First-principles data

| compound | symmetry | functional | calculated smallest direct gap [eV] | experiment |
|---|---|---|---|---|
| MgTiF$_6$ (magnesium hexafluorotitanate) | #12 | WC | 4.714 | - |
| K$_2$MgC$_2$O$_6$ | #166 | GW (G₀W₀@PBEsol) | 7.354 | - |
| LiYAuGa | #216 | M06-SX | 1.395 | - |
| Cu2O | Cmcm | r²SCAN | 1.209 | Cu2O (cuprite, Pn-3m): band gap = 2.17 eV |